Calculated properties

* trigonal CoNi2Al3 (10-10) surface (P-3m1), 14.0 Å thick: r2SCAN density of states within about 0.2 eV of the Fermi level 0.594 states/eV per atom
* Hf2PtCu (P4/mmm): RPBE density of states within about 0.2 eV of the Fermi level 0.766 states/eV per atom
* orthorhombic HfPtSi2 (100) surface (Pmn21), 6.2 Å thick: PBE density of states within about 0.2 eV of the Fermi level 0.445 states/eV per atom
* orthorhombic WTiO4 (100) surface (Pmn21), 8.5 Å thick: r2SCAN density of states within about 0.2 eV of the Fermi level 0.345 states/eV per atom
* beta-tin-type InSb (I-4m2), (100) surface, 14.5 Å film: LDA density of states within about 0.2 eV of the Fermi level 0.470 states/eV per atom
* rhombohedral MgSiTe3 (R3m): rVV10 (remark: doubtful: the k-mesh, or the interpolation on it, may be too coarse) density of states within about 0.2 eV of the Fermi level 0.508 states/eV per atom
* rhombohedral Ti3HfCN3 (11-20) surface (R3m), 7.7 Å thick: r2SCAN density of states within about 0.2 eV of the Fermi level 0.373 states/eV per atom
* AuSn, slab model of the (10-10) surface, ca. 8 Å thick, outermost tin exchanged for palladium: revPBE density of states within about 0.2 eV of the Fermi level 0.410 states/eV per atom
* Ga2NAs (R3m): PBE+D3(BJ) density of states within about 0.2 eV of the Fermi level 0.125 states/eV per atom
* Ni2B (I4/mcm), (100) surface, 9.8 Å film: r2SCAN density of states within about 0.2 eV of the Fermi level 0.679 states/eV per atom
* Heusler Co2MnSi (Fm-3m), (110) surface, 7.8 Å film: PBE density of states within about 0.2 eV of the Fermi level 0.666 states/eV per atom, spin polarisation near the Fermi level 19.60 %, largest spin moment on one atom 3.315 μB
* NiAgCu2 (P21/m), (010) surface, 5.3 Å film: r2SCAN+rVV10 (remark: doubtful) density of states within about 0.2 eV of the Fermi level 0.519 states/eV per atom